Computed values

Y₃Au₄Ga₇ intermetallic [No. 12]
functional: r2SCAN
volume: 19.1 Å³/atom

calcium iron niobium oxide (Ca₂FeNb₂O₈) [No. 15]
functional: r²SCAN+U
volume: 12.4 Å³/atom

TaWSe4 [P-6m2]
functional: r²SCAN+rVV10
field gradient Vzz (Ta): -17.0 ×10²¹ V/m²
field gradient's asymmetry (Ta): 0.00
quadrupole coupling size (Ta): 1300 MHz
highest NQR line (Ta): 279 MHz
field gradient Vzz (W): -19.1 ×10²¹ V/m²
field gradient's asymmetry (W): 0.00

Sc5Co2Ir [I4/mcm]
functional: r2SCAN
states at the Fermi level: 0.64 per eV per atom

Ag4Au2Sn3 [C2/m]
functional: r2SCAN
states at Fermi level with spin-orbit coupling: 0.29 per eV per atom

hydroxylborite (Mg₃(BO₃)(OH)₃)
functional: HSE06
computed least direct gap: 5.30 eV
computed band gap with spin-orbit coupling: 5.30 eV

Pu₂RuAg intermetallic [No. 123]
functional: r2SCAN
magnetic moment: 2.70 μB/atom

Tl₂Cd₂TeO₆ [No. 12]
functional: r2SCAN
electron effective mass: 0.27 m_e

C22H28N2O6 [P-1]
functional: r²SCAN+rVV10
electron effective mass: 23.00 m_e

strontium vanadium fluoride (SrV₂F₁₂) [No. 115]
functional: r²SCAN+rVV10
gap slope with pressure: -7.3 meV/GPa
computed gap slope with log volume: 0.14 eV
computed least direct gap slope with log volume: 0.12 eV
hydrostatic bulk modulus: 19.9 GPa

TiTa3Cr8 [R3m]
functional: r2SCAN
states at the Fermi level per eV per atom of its element (Ti 3d): 0.45
states at the Fermi level per eV per atom of its element (Ta 5d): 0.39
states at the Fermi level per eV per atom of its element (Cr 3d): 0.68

gadolinium tantalum oxide (GdTa₄O₁₂) [No. 6], 155Gd Mössbauer spectrum
functional: r2SCAN
isomer shift against a source in SmPd3 (Gd): 0.61 mm/s
quadrupole coupling (Gd): 4.70 mm/s
field gradient Vzz (Gd): 10.7 ×10²¹ V/m²
field gradient's asymmetry (Gd): 0.07

lanthanum aluminum germanide (La₂AlGe) [No. 38]
functional: r2SCAN
mean Bader charge (La): 1.21 e
mean Bader charge (Al): -0.37 e
mean Bader charge (Ge): -2.06 e

gadolinium nickel copper silicide (GdNiCuSi₂) [No. 119]
functional: r2SCAN
magnetic moment: 0.00 μB/atom

HfRuZn₁₁ intermetallic [No. 12]
functional: r2SCAN
states at Fermi level with spin-orbit coupling: 0.37 per eV per atom
cohesive energy with spin-orbit coupling: 2.29 eV/atom

Ca₂LaAu₂ intermetallic [No. 59]
functional: r2SCAN
volume: 29.2 Å³/atom